First-principles data

Q: What does r²SCAN shifted to the HSE06 gap give for Ti3ZrSr4O12 (P4/mmm)?
A: The direct absorption onset at α = 1 μm⁻¹ is 3.83 eV, the theoretical optical absorption onset relative to E_g is 0.51 eV, the direct absorption onset at α = 10 μm⁻¹ is 4.22 eV, the direct absorption coefficient at 589 nm is 0.00 per μm and the ideal solar cell efficiency η (thickness L = 0.5 μm, direct absorption) is 0.2 %.

Q: What does DFT-r2SCAN give for Co2Fe8Si (C2/m)?
A: The second-order elastic constant C46 is 8.1 GPa.

Q: What does DFT-r2SCAN give for RuKTeO6 (P312)?
A: The ratio of bulk modulus to shear modulus is 2.08, the v_l is 4.72 km/s, the transverse sound velocity is 2.56 km/s, the average speed of sound is 2.85 km/s, the Θ_D is 341 K and the minimum lattice thermal conductivity is 0.88 W/(m·K).

Q: What does r²SCAN+rVV10 give for CaKSbI6 (P312)?
A: The mean Bader atomic volume of potassium is 22.9 Å^3, the mean Bader atomic volume of calcium is 14.5 Å^3, the mean Bader atomic volume of antimony is 23.1 Å^3 and the mean Bader atomic volume of iodine is 54.5 Å^3.

Task: estimate the DFT-r2SCAN result for AgFr3F4 (Immm).
Answer: electron band mass 0.48 mₑ

Q: What does DFT-r2SCAN give for Ga16Pd7Zr6 (Fm-3m)?
A: The mean Bader atomic volume of zirconium is 16.1 Å^3, the mean Bader atomic volume of palladium is 18.8 Å^3 and the mean Bader atomic volume of gallium is 15.6 Å^3.

Task: estimate the r²SCAN+rVV10 result for YCeK2S4 (P2/m).
Answer: electron band mass 0.81 mₑ

Task: estimate the DFT-HSE06 result for NaBiC2O6 (Pmc2_1).
Answer: theoretical min. direct gap 5.51 eV, theoretical E_g (with SOC) 4.48 eV and theoretical smallest same-k valence-to-conduction gap with SOC 4.64 eV

Task: estimate the r²SCAN+U result for VPuO3 (P2_1/c).
Answer: 6d orbital population per Pu atom (occupied states) 1.2, occupied Pu 6d band centre relative to the VBM -5.18 eV, 5f orbital population per Pu atom (occupied states) 5.2, occupied Pu 5f band centre relative to the VBM -0.97 eV, 3d orbital population per V atom (occupied states) 3.1 and occupied V 3d band centre relative to the VBM -2.80 eV

Q: What does DFT-r2SCAN give for Cu3CaSe3 (R-3)?
A: The closest Cu–Se contact distance is 2.42 Å and the closest Ca–Se contact distance is 2.93 Å.

Q: What does DFT-r2SCAN give for CsPdP4O12 (P21)?
A: The mean Bader atomic volume of cesium is 37.0 Å^3, the mean Bader atomic volume of palladium is 12.4 Å^3, the mean Bader atomic volume of phosphorus is 3.0 Å^3 and the mean Bader atomic volume of oxygen is 16.5 Å^3.

Task: estimate the DFT-r2SCAN result for PtCuLa4Ra2O10 (Cmmm).
Answer: electron band mass 31.00 mₑ